Simulation summary

Task: estimate the HISS result for a peroxide O-O bond arising from self-trapping of holes (net charge +2) in the amorphous InGaZnO4 network (localized within a few Å of a VBM O site, initial d(O–Zn) = 1.89, 1.98, 2.00, 2.00 Å) (remark: a learned potential made the glass; not checked against measurements, and a related check on crystals missed; one site in one model).
Answer: (0/2+) level's depth below the conduction band minimum 2.10 eV and (0/2+) level relative to the valence band maximum 1.19 eV

Task: estimate the LAK + defect scattering theory result for Cl on Ru's site in Ru2Si in Pnma (the 4c Ru site whose nearest neighbor is Si at 2.45 Å) (remark: not checked against measurements).
Answer: orientationally averaged specific residual resistivity (dilute limit) 48.5 μΩ cm per at.%

Task: estimate the ωB97M-V//r2SCAN+rVV10 result for the reaction OH* + CF3COOH → O2CCF3* + H2O on methylated amorphous SiO2 as a model for SiOCH, with 2.8 Si–CH3 nm⁻² and 1.4 OH nm⁻² (1.45 nm² surface unit cell) (remark: not checked against measurements; one patch of a glass that a learned potential made; the slab may have a lower form).
Answer: ΔE, separated reactants → adsorbed products -0.44 eV, net reaction energy with reactants and products at infinite separation -0.07 eV and byproduct desorption energy, E_des 0.37 eV

Task: estimate the PBE0-D4//rev-vdW-DF2 result for gaseous Al2I6 in the saturated vapor over solid Al2I6 (molecular crystal, space group P21/c, Z = 2 in the primitive cell) (remark: the same calculation in rev-vdW-DF2 missed its lab check on differences between like compounds; melting and decomposition are ignored; a very soft mode may overstate the entropy and pressure).
Answer: mole fraction at T(P_vap = 1 Torr) 0.86

Task: estimate the RPBE//rev-vdW-DF2 result for SiClCH3(a) → CH3(a) + SiCl(a) on the cobalt (0001) surface.
Answer: Ea from the adsorbed reactant 0.94 eV

Task: estimate the PBE0-D3(BJ)/SMD//B3LYP-D4 result for the aqueous cleavage of the Si-Si bond of SiH2(OH)-SiH2SiH3 (a cluster model of silicon) by OH⁻ (3 further explicit waters, etchant at 1 mol/L, associative path) (remark: this method missed its lab check; in ωB97M-V/SMD it lies below a neighboring minimum, so is no barrier from that side).
Answer: Gibbs free energy ΔG at 25 °C of the second transition state, in which the Si–Si bond breaks, referenced to infinitely separated reactants 17.1 kJ/mol

Q: What does PW6B95-D3(BJ)//ωB97X-D3(BJ) give for the reactant-complex minimum on the gas-phase potential energy surface for the oxidative addition RhCl(CO) + NH3 → RhH(NH2)Cl(CO) (total spin 1) (remark: not checked against measurements)?
A: The enthalpy minus the summed enthalpies of the isolated reactants, all at 298 K is -83.6 kJ/mol.

Task: estimate the PBE0-D3(BJ)//ωB97X-D3(BJ) result for the gas-phase dissociation Rh(thd)(CO)2 → Rh(thd)(CO) + CO (thd: 2,2,6,6-tetramethyl-3,5-heptanedionato) (remark: not checked against measurements).
Answer: ΔE_diss(0 K) 2.31 eV

Task: estimate the LC-ωPBE-D3(BJ)/SMD//B3LYP-D4 result for Si–Ge bond cleavage in SiF3-GeH3 (a cluster model of SiGe) by F⁻ in aqueous solution (associative attack at 1 molar etchant, with 3 more water molecules included explicitly) (remark: this method missed its lab check; ωB97M-V's barriers for Ge and SiGe are far above those from measured etch rates).
Answer: overall free-energy barrier ΔG‡ (25 °C, largest climb from the reactants or any earlier minimum) 74.2 kJ/mol and log10 of the per-bond transition state theory rate in s⁻¹ at 25 °C in 1 M etchant -0.2

Task: estimate the DFT-r2SCAN result for In_Si at the extrinsic Frank partial in Si in No. 227 (Burgers vector 1/3⟨111⟩, line along ⟨110⟩, fault plane (111), core structure: 5/7 ring, with every atom fourfold, one defect per 15.4 Å of line) (remark: not checked against measurements).
Answer: +1/0 charge-state transition energy at the dislocation core, referenced to the bulk valence band edge 0.30 eV, 0/-1 charge-state transition energy at the dislocation core, referenced to the bulk valence band edge 0.35 eV and (0/-1) transition level above the bulk valence band maximum for the defect in bulk material 0.07 eV

Task: estimate the LAK on r2SCAN geometries result for a Zn atom (bonded to 4 O; 2.53 Å from the defect) at interstitial H (charge +1; as a hydroxyl; nearest metals Zn at 2.5 Å, Zn at 2.5 Å, Zn at 2.5 Å, Zn at 2.9 Å and Ga at 2.9 Å) in a-Ga-Zn-O (cation ratio Ga:Zn = 1:2) (remark: such values missed their lab check; a learned potential made the glass).
Answer: ⁶⁷Zn NQCC (C_Q) 27.0 MHz

Q: What does B3LYP-D4/C-PCM with no outer waters give for aqueous-phase [WO(C2O4)(OH)2(H2O)] (distorted octahedral, singlet, ligand bound by 2 carboxyl O; ligand, in any protonation state: oxalate)?
A: The r(O–H) for the most positive H is 0.972 Å, the vibrational zero-point energy is 214.2 kJ/mol and the coordination number of W is 6.

Task: estimate the PBE0-D3(BJ)//ωB97X-D3(BJ) result for the gas-phase dissociative ionization e⁻ + SrMe2 → SrMe⁺ + CH3 + 2 e⁻ (remark: not checked against measurements).
Answer: thermochemical onset at 0 K 7.05 eV

Task: estimate the transition-state theory on rev-vdW-DF2//r2SCAN+rVV10 result for the reaction [C2H5S]* + HfCl4 → Cl* + [C2H5S]HfCl3 at a full inhibitor layer of ethanethiol (bound by EtSH → C2H5S* + ½ H2; 6.3 per nm²), less one molecule per cell, on bare Ru(0001) (1.57 nm² cell, gas at 10 Pa) (remark: not checked against measurements; no saddle was found; the products lie above the transition state; with estimated vibrations).
Answer: log10(net TOF / s⁻¹) at 150 °C, without competing reactions -9.2, log10(net TOF / s⁻¹) at 250 °C, without competing reactions -6.3 and log10(net TOF / s⁻¹) at 350 °C, without competing reactions -4.4

Q: What does r2SCAN+rVV10 give for ZrO2 (Pca2₁) doped with Ce at 3.12% of the cation sublattice (unstressed, disorder represented by a single Zr31CeO64 quasirandom cell)?
A: The density (ρ) is 6.069 g/cm³ and the effective frequency of the polar phonons is 302 cm^-1.

Q: What does DFT-HSE06 give for a P_N-N_i pair in GaN (lowest-energy structure taken separately for each charge) (remark: not checked against measurements)?
A: The acceptor ionization energy (-/0) is 2.85 eV, the dε(0/-1)/dP, referenced to the VBM is 6 meV/GPa and the pressure coefficient of the (0/-1) transition level relative to the conduction band, as depth below the CBM is 32 meV/GPa.